## KBiO3(11-20) slab (space group R-3c, no. 167), film 12.1 angstroms in thickness
DFT (PBE) results
work function φ: 6.31 eV

## ordered CdSe0.5Te0.5(11-20) slab (space group R3m, no. 160), film 8.9 angstroms in thickness
HSE06@PBE results
calculated E_gap: 2.04 eV

## MgZnGeO4 (space group Imma, no. 74), Cu_Zn defect, 1 in every 4 substituted
DFT (PBE) results
substitution energy E_sub: 2.12 eV

## In5GaTe3Se3 (space group Cm)
r²SCAN+D3(BJ) results
heat of formation: -0.54 eV per atom